At the LAK on r²SCAN geometries level, an O atom (bonded to 3 In; to 4 In without the defect; 3.08 Å from the defect) at an O vacancy (charge 0; the missing O was bonded to 4 In; nearest metals In at 1.9 Å, In at 2.1 Å, In at 2.3 Å, In at 3.0 Å and Ga at 3.2 Å) in amorphous indium gallium oxide with an atomic In:Ga ratio of 3:1 (remark: such values missed their lab check; a learned potential made the glass; it may ionize in a larger cell) shows a quadrupole coupling C_Q of ¹⁷O of 3.42 MHz. At the rev-vdW-DF2 level, the band of the symmetric Si-Cl stretch of Cl bonded to Si (mixed with the Si-Si stretch of Si bonded to C, two Cl and Si; one mode per cell) at the reacting site after the step Si-H* + Si(nPr)Cl3 → Si-Si(nPr)Cl2* + HCl on Si(100)-(2×1), with one H on each dimer atom (1.2 nm² cell) (remark: the product may have lower forms) shows a mean length of the stretching bonds of 2.090 Å. At the RPBE ΔSCF on r²SCAN+rVV10 geometries level, a Pt atom (in C8H12Pt; bonded to 3 C, and to Al and 2 Ru of the surface) of reacted Pt(MeCp)Me3 (split into C8H12Pt (on Al and Ru), CH3 (on Al and Ru) and H (on Ru)) on RuAl(110) (clean surface) (coverage 1.00 per nm²) (remark: its lab check passed, but had no case like this; its calibration, in a metal, may not carry over; other products may be lower; less sure for a transition metal in a compound) shows a core-level Pt 4f7/2 binding energy (from the Fermi level, calibrated to one measured line) of 72.04 eV. According to r²SCAN+rVV10//rev-vdW-DF2, the surface reaction Cu(CH3)(ads) + H(ads) → Cu(ads) + CH4(ads) on Cu(111) (remark: the same calculation in rev-vdW-DF2 missed its lab check; the saddle is only one stage's, and another may be higher; DFT didn't follow the whole path) has an activation barrier from the separately adsorbed reactants of 0.79 eV. According to B2GP-PLYP-D3(BJ)//ωB97X-D3(BJ), gaseous MoH2Cl3⁺ (triplet, rearranged, cation of: trichlorodihydridomolybdenum) (remark: the singlet is spin-contaminated, so the true gap is probably about twice this) has an electronic energy of the singlet relative to the triplet of 0.30 eV. According to ωB97M-V without VV10//ωB97X-D3(BJ), gaseous GeH2(OH)2 (name: dihydroxygermane) has a dipole moment of 0.09 D. According to r²SCAN+rVV10 on rev-vdW-DF2 geometries, an ordered monolayer of the silanetriol C12H12O3Si (O-H* + R-Si(OH)3 → O-Si(OH)2R* + H2O, R = biphenyl-4-yl) on α-cristobalite SiO2(101) (4.9 single silanols/nm²) (4.9 molecules per nm², 2 per cell) (remark: not checked against measurements; the silanes aren't cross-linked; includes a rearrangement of the surface) has a reaction energy per molecule (from the uncoated surface and the gas, negative if favourable) of -1.17 eV. At the ωB97X-D3(BJ) level, gaseous SnF4(SMe2)⁻ (doublet, anion of: (dimethyl sulfide)tetrafluorotin) shows a zero-point energy of 2.296 eV. At the r2SCAN level, orthorhombic Ag3Sb (Pmmn) (r2SCAN structure, axes a < c < b) shows a ballistic conductance per area (across the (111) plane) of 0.261 ×10¹⁵ S/m². At the r2SCAN level, an O vacancy in amorphous InGaZnO4 (cooled at 3 K/ps) (168-atom sample no. 6, Fermi level at the conduction band minimum, against ½O2) (remark: a learned potential made the glass; not checked against measurements) shows a formation energy at the most stable site (charge +2) of 1.99 eV and a formation energy at the most stable site (charge 0) of 2.88 eV. According to transition-state theory on HSE06-D3(BJ)//r²SCAN+rVV10, the reaction MoCl5 → MoCl4* + Cl* at a full inhibitor layer of hexanethiol (bound by HexSH + OH* → C6H13S* + H2O; 4.5 per nm²) on a-Al2O3 (7.2 OH/nm²) (1.11 nm² cell, gas at 10 Pa) (remark: not checked against measurements; a higher saddle may lie on the way; a surface atom is drawn up, over an unknown barrier; an unconfirmed saddle; its electronic state is in doubt; one patch of a glass that a learned potential made; the slab has a lower form; with estimated vibrations) has a log10 of the rate constant of the reaction from the adsorbed state in s⁻¹ (400 °C) of -1.3. At the ωB97M-V//ωB97X-D3(BJ) level, the gas-phase ion-pair formation e⁻ + ZrCl(OMe) → Zr(OMe)⁺ + Cl⁻ + e⁻ (remark: not checked against measurements; a ground state's spin is unsure) shows a thermochemical threshold energy at 0 K of 7.51 eV.